DFT results

Q: What does r2SCAN+U give for Mn₄MgCu₃O₁₂ (Im-3)?
A: The ΔE_f is -1.6 eV/atom.

Task: estimate the r2SCAN+rVV10 result for SnLaCsBr₆ (P312).
Answer: ΔE_f -1.7 eV/atom

Q: What does r2SCAN+rVV10 give for NiLa₄Cl₅ (Immm)?
A: The ΔE_f is -2.0 eV/atom.

Task: estimate the r2SCAN+U result for Ta₂Fe₂O₇ (C2/m).
Answer: ΔE_f -2.5 eV/atom

Q: What does r2SCAN give for α-Sn₃Co?
A: The ΔE_f is 0.1 eV/atom.

Q: What does r2SCAN give for NiFe₂Cr (I-4m2)?
A: The ΔE_f is 0.1 eV/atom.

Task: estimate the r2SCAN result for Ba₃AlB₃O₉ (R-3).
Answer: ΔE_f -3.0 eV/atom

Task: estimate the r2SCAN+U result for Cr₂LiK₃Cl₉ (P-3m1).
Answer: ΔE_f -1.8 eV/atom

Task: estimate the r2SCAN result for Sr2CuZrS5 (Cmc21).
Answer: ΔE_f -1.7 eV/atom

Task: estimate the r2SCAN result for Cs₂PF₆I (R-3m).
Answer: ΔE_f -2.8 eV/atom

Q: What does r2SCAN give for V₂PaRbO₇ (P4/mmm)?
A: The ΔE_f is -2.9 eV/atom.

Task: estimate the r2SCAN result for AlGaYLa (Amm2).
Answer: ΔE_f -0.6 eV/atom